Calculated properties

CsRbSnF4 [Pnma]
functional: r2SCAN+rVV10
volume: 22 Å³/atom

KBaNb2N4 [Pmma]
functional: a learned potential, harmonic, on a structure that the potential relaxed and DFT didn't
lowest optical phonon at Γ (negative if imaginary) by a learned potential: -54 cm⁻¹
highest phonon at Γ without the LO shift by a learned potential: 873 cm⁻¹
lowest phonon among the waves that double the cell (negative if imaginary) by a learned potential: -100 cm⁻¹
most imaginary phonon (negative, or 0 if there is none) by a learned potential: -124 cm⁻¹
top of the phonon spectrum by a learned potential: 873 cm⁻¹

LiZnGa [Pnma]
functional: DFT (r2SCAN)
volume: 15 Å³/atom

alpha-BaTi(PO4)2, gap: G0W0
functional: the Bethe-Salpeter equation (on r2SCAN's bands)
binding energy of the lowest singlet exciton by the Bethe-Salpeter equation: 1.411 eV
height of the first bright exciton above the lowest singlet: 387 meV
separation of the lowest singlet from the first that isn't dark: 214 meV
total oscillator strength of the first bright exciton: 0.22 per nm³
best-polarised oscillator strength of the first bright exciton: 0.7 per nm³
height of the lowest singlet exciton above the lowest triplet: 73.7 meV

K2PtTe [Cmcm]
functional: r2SCAN+rVV10
energy of formation: -0.7 eV/atom

SrAgTeF [P4/nmm]
functional: r2SCAN+rVV10
net moment: 0.0 μB/atom

ThPt2Si2 [P4/nmm]
functional: DFT (r2SCAN)
spin polarisation of the current, negative for the minority spin: 0.0 %
lowest plasma frequency of any direction: 2.27 eV
highest plasma frequency of any direction: 4.71 eV
resistivity times mean free path: 19.0 10⁻¹⁶ Ω m²
resistivity times mean free path, along the best axis: 14.1 10⁻¹⁶ Ω m²
resistivity times mean free path, along the worst axis: 62.5 10⁻¹⁶ Ω m²

LaPtCd2 [Cmcm]
functional: DFT (r2SCAN)
energy of formation: -0.8 eV/atom

Na4P2S6 [C2/m]
functional: DFT (r2SCAN)
volume: 23 Å³/atom

LiSbS2 [Fdd2]
functional: r2SCAN+rVV10
density-of-states mass of the electrons: 1.12 mₑ
electron mass in the lightest direction: 0.19 mₑ
electron mass in the heaviest direction: 1.99 mₑ
electrons' distance to the next band at their edge: 0.01 eV
density-of-states mass of the holes: 0.26 mₑ
hole mass in the lightest direction: 0.11 mₑ

ThPtAu [I4/mmm]
functional: DFT (PBEsol)
phonon-limited resistivity at 300 K along the best direction: 13.84 μΩ cm
ratio of the highest to the lowest resistivity by direction: 1.72
phonon-limited resistivity at 77 K by Ziman's formula: 3.57 μΩ cm
rise of the phonon-limited resistivity with temperature at 300 K: 0.34 % per K
Drude lifetime of the electrons at 300 K: 14.3 fs
plasma energy in PBEsol: 4.62 eV

Na3YF6 [R3]
functional: hybrid DFT (HSE06)
theoretical band gap: 8.9 eV

RbCuO [Pnma]
functional: hybrid DFT (HSE06)
theoretical band gap: 2.4 eV

LuSI [Pmmn]
functional: hybrid DFT (HSE06)
theoretical least direct gap: 3.56 eV

4H-SnSe2 [P63mc]
functional: DFT (r2SCAN)
mean electron mass: 0.27 m_e
experimental value: SnSe2 (P-3m1): electron mass = 0.4 m_e (single crystal, effective mass, n-type, uncertainty 0.2)

HfMo2O8 [P4/nnc]
functional: hybrid DFT (HSE06)
theoretical band gap: 4.5 eV

SiPCl [Pca21]
functional: hybrid DFT (HSE06)
theoretical least direct gap: 3.85 eV

Sr2H3I [P-3m1]
functional: a symmetry test for piezoelectricity
largest harvesting figure e31,f²/ε: 0.0 GPa
hydrostatic piezoelectric coefficient: 0.0 pC/N
largest piezoelectric shear coefficient: 0.0 pC/N
largest coupling of a shear thickness vibration: 0.0 %

CsBiPtO3 [C2/m]
functional: DFT (r2SCAN)
remark: without LO-TO splitting
top optical phonon: 627 cm-1

MnNbO4 [I41md], transition: Curie
functional: r2SCAN+rVV10 fit to orders, Monte Carlo
Curie temperature by the fit to orders: 89 K

SrP3 [C2/m]
functional: DFT (r2SCAN)
density: 3.36 g/cm³
energy above competing phases: -30 meV/atom
cohesive energy: 3.77 eV/atom

KCu4Se3 [P4/mmm]
functional: r2SCAN+rVV10, from the optical spectrum
plasma energy of the free electrons: 2.31 eV

Li3H2F [Cmc21]
functional: DD-r2SCANH
excess of the least direct gap over the band gap by DD-r2SCANH: 0.00 eV

Na3BP2 [P21/c]
functional: hybrid DFT (HSE06)
theoretical band gap: 2.7 eV

KSc2F7 [Cmmm]
functional: DFT (r2SCAN)
energy of formation: -4.1 eV/atom

RbBiTe2 [R-3m]
functional: r2SCAN+rVV10
density: 5.97 g/cm³
energy above competing phases: -38 meV/atom
cohesive energy: 2.82 eV/atom

Ni2CuBe [Fm-3m]
functional: r2SCAN, from the Fermi surface
mean plasma frequency: 5.26 eV

MgIn2Te4 [I-4]
functional: DFT (r2SCAN)
volume: 36 Å³/atom

Na2PdH2 [I4/mmm]
functional: DFT (r2SCAN)
phonon-limited resistivity at 300 K along the best direction in r2SCAN: 24.99 μΩ cm
ratio of the highest to the lowest resistivity by direction in r2SCAN: 13.41
phonon-limited resistivity at 77 K by Ziman's formula in r2SCAN: 4.47 μΩ cm
rise of the phonon-limited resistivity with temperature at 300 K in r2SCAN: 0.50 % per K
Drude lifetime of the electrons at 300 K: 47.0 fs
plasma energy in r2SCAN: 1.70 eV

KNbCl6 [R-3]
functional: G0W0 with spin-orbit coupling
theoretical band gap: 4.4 eV

KNa2PO4 [P21/m]
functional: hybrid DFT (HSE06)
theoretical band gap: 6.2 eV

YPaPt4 [I4mm]
functional: phonons alone in PBEsol, at 300 K
mean free path of electrons at 300 K: 15.7 nm